First-principles data

Q: What does r²SCAN+U give for Ag2Br8KNp (P-1)?
A: The states at the Fermi level per eV per atom of its element (Ag 4d) is 0.26, the states at the Fermi level per eV per atom of its element (Np 6d) is 0.007, the states at the Fermi level per eV per atom of its element (Np 5f) is 0.032 and the states at the Fermi level per eV per atom of its element (Br 4p) is 0.16.

Task: estimate the DFT (r2SCAN) result for Ag2BiF8Zn (P2/m).
Answer: mean electron effective mass 3.60 m_e

Q: What does DFT (r2SCAN) give for Au5Ca4Pd2 (P2/m)?
A: The states at the Fermi level is 0.29 per eV per atom.

Q: What does hybrid DFT (HSE06) give for AlFe2GaMn2Ti2 (P-4m2)?
A: The theoretical band gap is 0.00 eV.

Task: estimate the r²SCAN+U result for AsNiO4Tl (R-3).
Answer: net magnetic moment 0.00 μB/atom

Task: estimate the DFT (r2SCAN) result for Ni2RhSc (P4/mmm).
Answer: states at the Fermi level per eV per atom of its element (Sc 3d) 0.37, states at the Fermi level per eV per atom of its element (Ni 3d) 0.60 and states at the Fermi level per eV per atom of its element (Rh 4d) 0.66

Q: What does r²SCAN+rVV10 give for Ca5MgSe6 (C2/m)?
A: The elastic constant (C44) is 42.6 GPa, the elastic constant (C55) is 43.2 GPa, the elastic constant (C66) is 36.8 GPa, the elastic constant (C15) is -8.7 GPa, the elastic constant (C25) is 8.1 GPa and the elastic constant (C35) is -0.3 GPa.

Q: What does DFT (r2SCAN) give for AgSc5Zn4 (P4/mmm)?
A: The nearest neighbours (Sc–Zn) is 2.88 Å and the nearest neighbours (Sc–Ag) is 2.95 Å.